DFT results

With MACE-MPA-0 (machine-learned potential), we obtain for Al₃PAsBi (#44) a mean atomic volume of 25 Å3/atom.
Calculations on Te-I (+1.5% equibiaxial strain in (101̄0), other strain components zero) with PET-OMAD-S (machine-learned potential) yield a frequency of the lowest Γ-point optical mode (negative values denote imaginary frequencies) of 71.72 1/cm.
Calculations on Ga2NP (P-4m2) with PET-OMAD-S (machine-learned potential) yield a formation energy of -0.3 eV per atom.
With PBE, we obtain for Ir₂VTa (#123) a calculated bandgap energy of 0.0 eV.
Calculations on In₂Ru₃Mn₃C₂ (#99) with PBEsol yield a formation energy of 0.0 eV per atom.
Calculations on SnAl₂CdO₆ (#164) (biaxial ε∥ = +1.5%, (0001) plane) with r2SCAN+D3(BJ) (remark: without LO-TO splitting) yield a highest phonon wavenumber at q = 0 (without LO–TO splitting) of 905 1/cm.
Calculations on SbSBr (Pnma) (+1.5% biaxial strain in the (001) plane) with PBE+D3(BJ) yield a total energy per atom referenced to zero strain of 1.501 meV/atom and a half-trace of the in-plane stress tensor (compression negative) of 0.638 GPa.
With PBEsol, we obtain for rhombohedral AlBiO₃ (#161) (biaxial ε∥ = -3%, (0001) plane) a hole eff. mass (directional harmonic avg.) of 1.885 m0 and a half-trace of the in-plane stress tensor (compression negative) of -13.45 GPa.
Calculations on SnPbCs₂Cl₆ (#123) (+1.5% shear, axes [110] and [001]) with vdW-DF-cx yield a hole eff. mass (directional harmonic avg.) of 0.155 m0.
Calculations on ZrHfO₄ (#7) ([001] axis strained uniaxially by -1.6%) with SevenNet-0 (machine-learned potential) yield a total energy per atom referenced to zero strain of 2.487 meV/atom and a uniaxial stress (+ tensile, − compressive) of -4.348 GPa.
Calculations on GaAlB2N4 (Cm) (-2% biaxial strain in the (100) plane) with PBEsol yield an effective mass of electrons of 0.68 m0.
Calculations on WMoS4 (P-6m2) with rev-vdW-DF2 yield a calculated density of 6.304 g cm⁻³, a mean nearest-neighbour distance of 2.413 angstrom, a lattice constant a of 3.169 angstrom, a lattice constant c of 12.36 angstrom and an average nearest-neighbor distance at the 3-coordinate S site of 2.413 angstrom.
Calculations on HfWSi₂O₈ (#44) (biaxial ε∥ = -1%, (001) plane) with r2SCAN yield a total energy per atom referenced to zero strain of 3.231 meV/atom and a half-trace of the in-plane stress tensor (compression negative) of -4.945 GPa.
With RPBE, we obtain for Pb₂LiRbCl₆ (#123) (under 3 GPa) a calculated bandgap energy of 2.2 eV.
Calculations on ZnGeN₂ (#160) with PET-OMAD-S+D3(BJ) (machine-learned potential) yield a stiffness matrix element C44 of 68.70 GPa.
With r2SCAN, we obtain for InBPSb (#160) (under 3 GPa) a mean atomic volume of 21 Å3/atom.
Calculations on VBiTe₄ (#10) (biaxial ε∥ = -3.6%, (001) plane) with PBEsol yield a density of states within about 0.2 eV of the Fermi energy of 0.552 states/eV per atom, a spin polarization near the Fermi level of 26.16 %, a maximum site-projected spin moment of 0.978 Bohr magnetons, a total energy per atom referenced to zero strain of 16.48 meV/atom and a half-trace of the in-plane stress tensor (compression negative) of -2.613 GPa.
With PBEsol, we obtain for Cd3SSeTe (Imm2) a formation energy of -0.5 eV per atom.
Calculations on W₂ZnCdO₈ (#3) ([010] axis strained uniaxially by -3%) with PET-OMat-S (machine-learned potential) yield a total energy per atom referenced to zero strain of 3.712 meV/atom and a uniaxial stress (+ tensile, − compressive) of -3.291 GPa.
With PBE, we obtain for Hg2Zn2SeTe3 (Pm) (-2% biaxial strain in the (001) plane) a mean atomic volume of 31 Å3/atom.
Calculations on Ge₂Si (#12) with AM05 yield a calculated direct gap Eg,dir of 0.986 eV.
Calculations on ZnCa₂Ge₃H₂ (#6) (biaxial ε∥ = +0.8%, (100) plane) with PBEsol yield a mean atomic volume of 18 Å3/atom.
With PBEsol, we obtain for SnGeSc₂Sb₂S₈ (#21) (biaxial ε∥ = +3%, (001) plane) a mean atomic volume of 23 Å3/atom.
Calculations on t-HfO₂ ([001] axis strained uniaxially by -2%) with PET-OMAD-S (machine-learned potential) (remark: without LO-TO splitting) yield a highest phonon wavenumber at q = 0 (without LO–TO splitting) of 668 1/cm. As measured, unstrained HfO2 (monoclinic, P21/c) has a highest zone-centre phonon of 774 cm⁻¹ (highest Raman-active mode, Raman spectroscopy).